{"formula": "HfZrO4", "sg": "Pc", "case": "Ta on Hf's site next to interstitial H, net spin 1 μB at charge -1 and 0 μB at charge -2, in a metastable form at charge -2", "xc": "HSE", "E(1-/2-) - E_VBM [eV]": 5.16, "E_CBM - E(1-/2-) [eV]": 0.46}
{"formula": "4H-SiC", "sg": "P63mc", "case": "As on Si's site next to a vacancy of Si, on the hexagonal site of Si and the quasi-cubic site of Si, net spin 3 μB at charge 0 and 2 μB at charge -1, in a metastable form at charge -1", "xc": "HSE", "remark": "the same atoms are lower as another defect; the spin is unsure", "E(0/1-) - E_VBM [eV]": 1.90, "E_CBM - E(0/1-) [eV]": 1.24}
{"formula": "trigonal yttrium oxyfluoride", "case": "Pt_Y", "xc": "r2SCAN with HSE06 band edges", "remark": "spin-orbit coupling matters here, and is left out; less sure for a partly filled d or f shell; the carriers may be the host's own; a charge may not be stable; the host's gap may be too narrow", "E(3+/2+) - E_VBM [eV]": 0.57, "E_CBM - E(3+/2+) [eV]": 6.07}
{"formula": "galena (PbS)", "sg": "Fm-3m", "case": "Bi on Pb's site", "xc": "DD-RSH-CAM + a hydrogenic model with r2SCAN's band mass", "remark": "spin-orbit coupling matters here, and is left out; this method missed its lab check", "E(1+/0) - E_VBM [eV]": 0.59, "E_CBM - E(1+/0) [eV]": 0.00}
{"formula": "beta-gallium oxide", "case": "Se_O, O site with Ga coordination number 4 and average bond distance 2.01 Å, supercell moment 0 μB for charge +4, 1 μB for charge +3, metastable atomic arrangement for charge +3", "xc": "HISS", "remark": "it has rearranged away from the named sites; one charge is never the lowest (negative U); an unsure charge correction; this method missed its lab check", "E(4+/3+) - E_VBM [eV]": 3.02, "E_CBM - E(4+/3+) [eV]": 2.37}
{"formula": "monoclinic hafnium oxide", "case": "C_O-La_Hf associate, O site with Hf coordination number 3 and average bond distance 2.08 Å, supercell moment 1 μB for charge +2, 2 μB for charge +1, metastable atomic arrangement for charge +2", "xc": "HISS", "remark": "it has rearranged away from the named sites; one charge is never the lowest (negative U); this method missed its lab check", "E(2+/1+) - E_VBM [eV]": 2.82, "E_CBM - E(2+/1+) [eV]": 3.76}
{"formula": "A-lanthanum oxide", "case": "Bi_La, net magnetization 0 μB (q = +2), 1 μB (q = +1)", "xc": "r²SCAN", "remark": "one charge is never the lowest (negative U); this method missed its lab check", "E(2+/1+) - E_VBM [eV]": 0.98, "E_CBM - E(2+/1+) [eV]": 3.25}
{"formula": "substitutional defect Ta_S in an unsupported 2H-MoS₂ sheet one monolayer thick", "xc": "r2SCAN+rVV10 with spin–orbit coupling", "remark": "such values missed their lab check", "E(1+/0) - E_VBM [eV]": 0.97, "E_CBM - E(1+/0) [eV]": 0.76, "defect level ε(+1/0) with respect to the vacuum level [eV]": -5.15, "E(0/1-) - E_VBM [eV]": 1.91, "E_CBM - E(0/1-) [eV]": -0.18, "defect level ε(0/-1) with respect to the vacuum level [eV]": -4.22}
{"formula": "MgZn₃Se₄", "sg": "P4̄3m", "case": "Sn_Se, atomically ordered alloy", "xc": "HSE", "remark": "a charge may not be stable; the host's gap may be too narrow", "E(3+/2+) - E_VBM [eV]": 0.79, "E_CBM - E(3+/2+) [eV]": 1.85, "E(2+/1+) - E_VBM [eV]": 0.92, "E_CBM - E(2+/1+) [eV]": 1.72, "E(1+/0) - E_VBM [eV]": 1.16, "E_CBM - E(1+/0) [eV]": 1.48}
{"formula": "zincblende zinc sulfide", "sg": "F4̄3m", "case": "V_Zn, net magnetization 0 μB (q = 0), 1 μB (q = -1)", "xc": "DD-r2SCAN", "remark": "one charge is never the lowest (negative U)", "E(0/1-) - E_VBM [eV]": 1.05, "E_CBM - E(0/1-) [eV]": 2.89}
{"formula": "α-alumina", "sg": "R3̄c", "case": "C_O-Hᵢ associate, net magnetization 1 μB (q = 0), 0 μB (q = -1)", "xc": "DD-r2SCAN", "E(0/1-) - E_VBM [eV]": 4.80, "E_CBM - E(0/1-) [eV]": 5.35}
{"formula": "rhombohedral BaTiO3", "sg": "R3m", "case": "Rh on Ba's site", "xc": "HSE", "remark": "less sure for a partly filled d or f shell; the host's gap is unsure", "E(3+/2+) - E_VBM [eV]": 0.46, "E_CBM - E(3+/2+) [eV]": 3.70, "E(2+/1+) - E_VBM [eV]": 0.92, "E_CBM - E(2+/1+) [eV]": 3.23, "E(1+/0) - E_VBM [eV]": 2.38, "E_CBM - E(1+/0) [eV]": 1.78}
{"formula": "orthorhombic antimony selenide", "case": "Znᵢ", "xc": "r2SCAN+rVV10 with HSE06 band edges", "remark": "a lower state may be missing", "E(2+/0) - E_VBM [eV]": 0.86, "E_CBM - E(2+/0) [eV]": 0.55}
{"formula": "zinc-blende CdTe", "sg": "F-43m", "case": "Re on Cd's site", "xc": "HSE", "remark": "spin-orbit coupling matters here, and is left out; less sure for a partly filled d or f shell", "E(1+/0) - E_VBM [eV]": 0.82, "E_CBM - E(1+/0) [eV]": 0.76}
{"formula": "2H-MoTe2", "sg": "P63/mmc", "case": "Er on Mo's site", "xc": "r2SCAN+rVV10 with HSE06 band edges", "remark": "the carriers may be the host's own; this method missed its lab check; 4f levels left out", "E(0/1-) - E_VBM [eV]": 0.47, "E_CBM - E(0/1-) [eV]": 0.72, "E(1-/2-) - E_VBM [eV]": 0.79, "E_CBM - E(1-/2-) [eV]": 0.40}
{"formula": "zinc-blende GaAs", "sg": "F-43m", "case": "Ag on Ga's site, in its lowest form at each charge", "xc": "HSE", "E(0/1-) - E_VBM [eV]": 0.27, "d(ET − EV)/dp, 0/-1 level [meV/GPa]": 1, "pressure coefficient of the (0/-1) transition level relative to the conduction band, as depth below the CBM [meV/GPa]": 116, "experiment": "GaAs (F-43m): defect level above the valence band 0.24 eV (for Ag, acceptor, substitutional on Ga site, optical absorption)"}
{"formula": "zircon (ZrSiO₄)", "case": "Rh_Si", "xc": "DD-RSH-CAM", "remark": "less sure for a partly filled d or f shell; a charge may not be stable", "E(3-/4-) - E_VBM [eV]": 7.23, "E_CBM - E(3-/4-) [eV]": 0.77}
{"formula": "C-type scandium oxide", "case": "Pt_Sc, 24d Wyckoff site with 6 oxygen neighbors, average site–O distance 2.12 Å", "xc": "G0W0 from r2SCAN + r2SCAN relaxation energies", "remark": "spin-orbit coupling matters here, and is left out; less sure for a partly filled d or f shell; a charge may not be stable; the host's gap may be too narrow; not converged with the cell's size; not checked against measurements", "E(1+/0) - E_VBM [eV]": 2.85, "E(0/1-) - E_VBM [eV]": 3.09}
{"formula": "added Ag atom in a-SiCN:H (H content 21 at.%)", "case": "most stable site in each amorphous cell, cell-averaged", "xc": "r2SCAN+rVV10 on r2SCAN geometries", "remark": "not checked against measurements; the glass is a bond-switching model; charge or spin leaves the guest in some cells; the guest binds to a flaw of the glass in some cells", "E(1+/0) - E_VBM [eV]": 1.34}
{"formula": "quartz (silica)", "sg": "P3₂21", "case": "Ge_Si-Fᵢ associate, most favourable atomic arrangement for each defect charge", "xc": "HSE", "remark": "not checked against measurements", "E(0/1-) - E_VBM [eV]": 1.73, "d(ET − EV)/dp, 0/-1 level [meV/GPa]": 71, "pressure coefficient of the (0/-1) transition level relative to the conduction band, as depth below the CBM [meV/GPa]": 34}
{"formula": "LiNbO3-type lithium tantalate", "case": "Auᵢ", "xc": "DD-RSH-CAM", "remark": "a lower state may be missing; spin-orbit coupling matters here, and is left out; less sure for a partly filled d or f shell; an unsure finite-size correction; a charge may not be stable; the guest may have taken a host atom's site; this method missed its lab check", "E(5+/4+) - E_VBM [eV]": 2.33, "E_CBM - E(5+/4+) [eV]": 4.21}
{"formula": "beta-silicon nitride", "case": "Si_N-Hᵢ associate, N site with Si coordination number 3 and average bond distance 1.74 Å, supercell moment 1 μB for charge -1, 0 μB for charge -2, metastable atomic arrangement for charge -2", "xc": "r²SCAN", "remark": "one charge is never the lowest (negative U); the pair isn't bound at some charges; this method missed its lab check", "E(1-/2-) - E_VBM [eV]": 3.78, "E_CBM - E(1-/2-) [eV]": 1.20}
{"formula": "Zn₄SeS₃", "sg": "P4̄3m", "case": "Mgᵢ, atomically ordered alloy", "xc": "DD-RSH-CAM", "remark": "a lower state may be missing; the guest may have taken a host atom's site; this method missed its lab check", "E(2+/0) - E_VBM [eV]": 3.10, "E_CBM - E(2+/0) [eV]": 0.61}
{"formula": "zincblende gallium phosphide", "case": "Ptᵢ", "xc": "r2SCAN with HSE06 band edges", "remark": "a lower state may be missing; spin-orbit coupling matters here, and is left out; less sure for a partly filled d or f shell; a charge may not be stable", "E(2+/1+) - E_VBM [eV]": 0.14, "E_CBM - E(2+/1+) [eV]": 2.12}